r²SCAN gives an In atom (bonded to 5 O at 2.00 to 2.35 Å) in amorphous InGaZnO4 (cooled at 270 K/ps) (defect-free, quenched sample 3) (remark: such values missed their lab check, which had only other elements; a learned potential made the glass; the sign means little, as η is near 1) a ¹¹⁵In NMR quadrupolar coupling parameter C_Q of 292 MHz and an asymmetry parameter η of the electric field gradient tensor of 0.98.